Y$_4$Ra$_3$O$_9$ (R32); r²SCAN, static, by perturbation theory; static SHG d$_{max}$ (parallel polarizations) 0.08 pm/V; powder-averaged static SHG coefficient 0.0527 pm/V
CdZn2S3 (Cc); r²SCAN, static, by perturbation theory; static SHG d$_{max}$ (parallel polarizations) 13.83 pm/V; powder-averaged static SHG coefficient 9.98 pm/V
Ca3Si2O7 (Ima2); r²SCAN, static, by perturbation theory; static SHG d$_{max}$ (parallel polarizations) 0.46 pm/V; powder-averaged static SHG coefficient 0.215 pm/V
In$_2$Cu$_2$SiS$_6$ (Cc); r²SCAN, static, by perturbation theory; static SHG d$_{max}$ (parallel polarizations) 28.19 pm/V; powder-averaged static SHG coefficient 16.13 pm/V
Sn$_4$SiSe$_6$ (Cc); r²SCAN, static, by perturbation theory; static SHG d$_{max}$ (parallel polarizations) 49.46 pm/V; powder-averaged static SHG coefficient 28.65 pm/V
K$_3$CuC$_4$N$_4$ (R3c); r²SCAN, static, by perturbation theory; static SHG d$_{max}$ (parallel polarizations) 1.39 pm/V; powder-averaged static SHG coefficient 1.226 pm/V
Li$_2$GeF$_6$ (P321); r²SCAN, static, by perturbation theory; static SHG d$_{max}$ (parallel polarizations) 0.01 pm/V; powder-averaged static SHG coefficient 0.0077 pm/V
SrBi4Ti4O15 (Cmc21); r²SCAN, static, by perturbation theory; static SHG d$_{max}$ (parallel polarizations) 16.07 pm/V; powder-averaged static SHG coefficient 7.90 pm/V
monoclinic LuP3O9 (Cc); r²SCAN, static, by perturbation theory; static SHG d$_{max}$ (parallel polarizations) 0.72 pm/V; powder-averaged static SHG coefficient 0.437 pm/V